DFT results

With DFT-r2SCAN, we obtain for LaPtGe [I4_1md, #109] a phonon-limited resistivity at 300 K of 123.9 μΩ cm. With DFT-HSE06, we obtain for CoNiGe2 [Pmc2_1, #26] a density of states within about 0.2 eV of the Fermi level of 0.134 states/eV per atom. Calculations on CaIn2As2 [R-3m, #166] with DFT-PBEsol yield an energy of formation of -0.58 eV/atom. Calculations on PtAg3 [Pm-3m] (+2% uniaxial strain along [001]) with DFT-HSE06 yield a calculated band gap of 0.00 eV. Calculations on K2NaCaF6 [Fm-3m, #225] (at 6 GPa) with DFT-r2SCAN yield a volume of 14.9 Å³/atom. With rMS-RPBEl, we obtain for Pt2NiCuAl2 [R3m, #160] a calculated band gap of 0.00 eV. Calculations on Cs2RuZnC6N6 [Fm-3m, #225] with rSCAN yield a calculated band gap of 4.93 eV. With DFT-HSE06, we obtain for Ba3SrNb2O9 [P-3m1, #164] (uniaxial strain ε = +2% along [11-20]) a calculated smallest direct gap of 4.428 eV. Calculations on AlGa3GeO8 [Cm] with DFT-r2SCAN yield a hole mass (harmonic mean over directions) of 3.186 m_e, a highest zone-centre vibration of the computed cell of 832.2 cm⁻¹ and an energy of mixing from Ga4GeO8 and Al4GeO8 in the C2/m structure of -0.987 meV/atom. Calculations on Ti6HfSiC4 [P-6m2] with DFT-PBEsol (remark: without LO-TO splitting) yield a top optical phonon of 668 cm-1. Calculations on KAg2InCl6 [R-3] with DFT-PBEsol yield a lowest optical phonon at the zone centre (negative if imaginary) of 31.76 cm⁻¹, a mean electronic relative permittivity of 3.112 and a long-wavelength refractive index (mean over directions) of 1.764. With DFT-PBEsol, we obtain for ScInS2 [R-3m, #166] a volume of 21.6 Å³/atom.